We ran rev-vdW-DF2 on the CF3C(O)CC(CF3)O adsorbate on Rh(111) and found that its shortest bond from adsorbate O to surface Rh is 2.07 Å, its shortest bond from adsorbate C to surface Rh is 2.13 Å, its O-C bond length within the adsorbate is 1.27 Å, its longest C-C bond length within the adsorbate is 1.55 Å and its longest C-F bond length within the adsorbate is 1.36 Å.